K2Be2AsBi in P-6m2 by GGA-PBEsol => elastic constant C33 48.23 GPa, elastic constant C44 15.60 GPa
SnZrSr2O6 in I4/m by r²SCAN => calculated minimum direct energy gap 4.805 eV
Ti3NbO8 in Cm by GGA-PBEsol => D(E) averaged from about 0.4 eV below to about 0.4 eV above EF 0.329 states/eV per atom
InSc2N3 in P-3m1, +1% biaxial strain in the (10-10) plane by HSEsol => calculated minimum direct energy gap 2.536 eV